## HfNb (Fd-3m)
HSE06 results
cell volume per atom: 20.1 Å³/atom

## Al3PSb2 (Imm2)
GGA-PBEsol results
cell volume per atom: 26.0 Å³/atom

## Ca2ScO3 (Immm)
GGA-PBEsol results
cell volume per atom: 12.4 Å³/atom

## MgNb2Ni3 (P4/mmm), +0.8% biaxial strain in the (001) plane
HSE06 results
cell volume per atom: 13.9 Å³/atom

## LiYCl4 (C2/m)
rVV10 results
cell volume per atom: 24.8 Å³/atom

## In2ZrF6 (P-3m1)
LDA results
cell volume per atom: 15.8 Å³/atom

## ordered Hf0.5Ti1.5CN (I4/mmm)
PET-OMAD-S (machine-learned potential) results
cell volume per atom: 10.2 Å³/atom

## Cu2SbAsS8 (C2)
vdW-DF3-opt2 results
cell volume per atom: 24.1 Å³/atom

## Sr3CuAg2As3 (R32), under biaxial strain of -2% in the (10-10) plane
HSE06 results
cell volume per atom: 23.9 Å³/atom

## InNi2Si2 (I4/mmm)
LDA results
cell volume per atom: 14.2 Å³/atom

## Cs2SiH6 (Fm-3m)
r²SCAN results
cell volume per atom: 17.2 Å³/atom

## CuAuCdSiTe4 (I-4)
HSE06 results
cell volume per atom: 29.5 Å³/atom